Calculated properties

Calculations on a neutral Zn vacancy (V_Zn) in tetragonal PtCu6Zn (space group P4/mmm) (32-atom cell) with HSEsol yield a density of states within about 0.4 eV of the Fermi level of 0.214 states/eV per atom.

With HSE06+D3(BJ), we obtain for a neutral Mo vacancy (Vac_Mo) (site 1 of 3) in trigonal Mo3VS5Se3 (space group P3m1) (36-atom cell) (remark: doubtful: the cells may be in different spin or electronic states, so their differences needn't come from the stated change) a density of states within about 0.4 eV of the Fermi level of 0.164 states/eV per atom, a spin polarisation near the Fermi level of 2.84 % and a net spin moment of the cell of 3.029 μB.

With LDA, we obtain for a neutral Fe vacancy in Fe4AlSi3 (space group P4/mmm) (32-atom cell) a density of states within about 0.4 eV of the Fermi level of 0.598 states/eV per atom.

With LDA, we obtain for tetragonal CaNb23Au8 (space group I-4m2) a density of states within about 0.4 eV of the Fermi level of 1.099 states/eV per atom.

Calculations on a neutral Te interstitial in As2Te5 (space group C2/m) (35-atom cell) with MS-B86bl yield a density of states within about 0.4 eV of the Fermi level of 0.285 states/eV per atom.

Calculations on neutral antisite Ge on the Ru sublattice (Ge_Ru) in tetragonal Ru4Zn2GaGe (space group P4/mmm) (32-atom cell) with AM05 yield a density of states within about 0.4 eV of the Fermi level of 0.875 states/eV per atom.

With PBEsol, we obtain for Sn substituting for Sb in La2Au4Ga3Sb (space group P-4m2) (1 in 4) a density of states within about 0.4 eV of the Fermi level of 0.498 states/eV per atom.

With LDA, we obtain for ScNbFeSi2 (space group C2/m) a density of states within about 0.4 eV of the Fermi level of 0.773 states/eV per atom.

With r²SCAN+SOC, we obtain for Pd7Au2 (space group P-31m) a density of states within about 0.4 eV of the Fermi level of 1.346 states/eV per atom.

Calculations on Bi at the Ti position (Bi_Ti) (7-fold site) in tetragonal Ti5Se4 (space group I4/m) (10% Bi) with HISS yield a density of states within about 0.4 eV of the Fermi level of 0.392 states/eV per atom.

With HSE12, we obtain for a neutral native Sr interstitial (Sr_i) in orthorhombic SrCu (space group Pnma) (32-atom cell) a density of states within about 0.4 eV of the Fermi level of 0.458 states/eV per atom.

With HSE06, we obtain for hexagonal HfCrP (space group P-62m) a density of states within about 0.4 eV of the Fermi level of 0.423 states/eV per atom.

Calculations on Zr4AuN3 (space group P63/mmc) with HSE06 yield a density of states within about 0.4 eV of the Fermi level of 0.317 states/eV per atom.

With r²SCAN+SOC, we obtain for rhombohedral Ta2Mo3 (space group R-3m) a density of states within about 0.4 eV of the Fermi level of 0.475 states/eV per atom.

With r2SCAN, we obtain for a neutral He interstitial in Ag6NiF8 (space group R-3) (30-atom cell) a density of states within about 0.4 eV of the Fermi level of 0.123 states/eV per atom, a spin polarisation near the Fermi level of -62.07 %, a net spin moment of the cell of 4 μB and a largest spin moment on one atom of 1.726 μB.

Calculations on neutral antisite Cu on the Zn sublattice (Cu_Zn) in trigonal Mg3Cu2Zn2P4 (space group P-3m1) (33-atom cell) with LDA yield a density of states within about 0.4 eV of the Fermi level of 0.116 states/eV per atom.